{"formula": "interstitial H near the interface of HfO2 on In-terminated InP(001)", "case": "0.1 Å into the amorphous HfO2 from interface 2, the lower cation-terminated (001) face of InP against HfO2, bonded to 1 O at charge +1, bonded to 1 O at charge -1", "xc": "HSE06 hybrid DFT", "remark": "one site in one model; shallow levels aren't counted", "stable charge state across the InP band gap [e]": 1}